First-principles data

One impact of a neutral 25 eV Xe atom on (100)-oriented Si slab with a 2×1 reconstruction and every dimer atom singly terminated by Br (0° incidence, line of flight 0.93 Å from Br located 2.1 Å above the top and 0.70 Å from Si located at the top, surface temperature 0 K) was studied in r²SCAN (remark: not checked against measurements; one trajectory, not a mean), where its lasting energy change (of the relaxed slab and whatever left it, at rest, over the untouched slab and the free projectile) equals 3.61 eV.
One impact of a neutral 50 eV Ar atom on bare Ge(100), with buckled dimers (p(2×2)) (incident along the normal, aimed at a point 0.1 Å from the middle of the widest gap between the top atoms, on a line that passes 1.88 Å from Ge 1.6 Å below the top and 0.26 Å from Ge 3.0 Å below the top, slab at 0 K) was studied in PBEsol on r²SCAN geometries (remark: not checked against measurements; not converged with the k-mesh; one trajectory, not a mean; too near zero to tell its sign), where its lasting energy change (of the relaxed slab and whatever left it, at rest, over the untouched slab and the free projectile) equals 0.09 eV.